DFT results

| crystal | symmetry | system | functional | remark | result |
|---|---|---|---|---|---|
| 4H-CdI$_{2}$ | - | S on the I site (S$_\text{I}$) (site 1 of 2), 1 in 16 | PBE+D3(BJ) | - | largest spin moment on one atom 0.260 μB |
| (11-20) HgMnSSe surface | P3m1, #156 | 8.3 Å film | GGA-PBEsol | - | mean distance to the nearest neighbour 2.399 Å; distance between the film's outermost nuclei 6.581 Å; shortest distance between two atoms 2.295 Å |
| Bi | - | (11-20) film, about 9 Å thick, with Sb for the outermost Bi | GGA-PBEsol | - | mean distance to the nearest neighbour 2.902 Å; height between the outermost atoms 6.354 Å; distance from a replaced site to the nearest atom of the rest of the film 2.979 Å |
| Sb$_{2}$Se$_{2}$SnTe$_{2}$ | R3m, #160 | sheet, 2 layers | DFT-LDA | doubtful | ionization energy 5.3 eV |